## Cu (copper) in #225, substitutional W-S pair (both on Cu sites), 108-site supercell, pair separation 4.55 Å, lattice-site separation 4.37 Å, 2 common host neighbors
PBEsol on rescaled r2SCAN geometries results
remark: the same calculation in r2SCAN missed its lab check on indium's pairs in Cu and Ag; the interaction reaches far, so further shells and periodic images may matter
binding energy (positive if they attract): 0.088 eV

## one Cr adatom on freestanding intact graphene with the in-plane lattice expanded by 6% biaxially
rev-vdW-DF2 on r2SCAN+rVV10 geometries results
remark: the same calculation in r2SCAN+rVV10 missed its lab check
binding energy (at its deepest site, against the free atom, positive if bound): 0.83 eV
energy relative to the free atom (at the transition state for passing through): 2.11 eV

## one K atom on free-standing monolayer 1H-MoS2 with a 21.8° tilt boundary of pentagons and heptagons, with S-S bonds
RPBE on r2SCAN+rVV10 geometries results
remark: the same calculation in r2SCAN+rVV10 missed its lab check
binding energy (at its deepest site, against the free atom, positive if bound): 2.32 eV
energy relative to the free atom (at the transition state for passing through): 4.87 eV
energy relative to an adatom on the pristine sheet (at its deepest site): -1.10 eV
energy relative to an adatom on the pristine sheet (at the transition state for passing through): 6.09 eV

## isolated Cr atom on defective free-standing ML 1T-HfSe2 (one V_Se, upper Se sublayer)
HSE06+rVV10 on r2SCAN+rVV10 geometries results
remark: the same calculation in r2SCAN+rVV10 missed its lab check
binding energy (at its deepest site, against the free atom, positive if bound): 2.47 eV
energy relative to an adatom on the pristine sheet (at its deepest site): -0.43 eV

## one Ta atom on free-standing monolayer h-BN with a single B vacancy, at 6% biaxial tension
RPBE on r2SCAN+rVV10 geometries results
remark: the same calculation in r2SCAN+rVV10 missed its lab check
binding energy (at its deepest site, against the free atom, positive if bound): 11.45 eV
energy relative to the free atom (at the transition state for passing through): -11.36 eV

## single Li atom on suspended 1H-MoS2 monolayer with three S-column vacancies surrounding a single ring
HSE06+rVV10 on r2SCAN+rVV10 geometries results
remark: the same calculation in r2SCAN+rVV10 missed its lab check
binding energy (at its deepest site, against the free atom, positive if bound): 3.14 eV
energy relative to the free atom (at the transition state for passing through): -0.65 eV
energy relative to an adatom on the pristine sheet (at its deepest site): -1.21 eV
energy relative to an adatom on the pristine sheet (at the transition state for passing through): 1.28 eV

## one Al adatom on free-standing graphene with an isolated C vacancy at a biaxial tensile strain of 2%
r2SCAN+rVV10 results
remark: this method missed its lab check
binding energy (at its deepest site, against the free atom, positive if bound): 6.18 eV
energy relative to the free atom (at the transition state for passing through): -5.62 eV
energy relative to bulk Al (at its deepest site): -2.45 eV
energy relative to bulk Al (at the transition state for passing through): -1.89 eV
energy relative to an adatom on the pristine sheet (at its deepest site): -4.94 eV
energy relative to an adatom on the pristine sheet (at the transition state for passing through): -4.38 eV

## one Al atom on free-standing monolayer 1H-MoS2 with a 21.8° tilt boundary of pentagons and heptagons, with S-S bonds
r2SCAN+rVV10 results
remark: this method missed its lab check
binding energy (at its deepest site, against the free atom, positive if bound): 4.17 eV
energy relative to bulk Al (at its deepest site): -0.43 eV
energy relative to an adatom on the pristine sheet (at its deepest site): -2.59 eV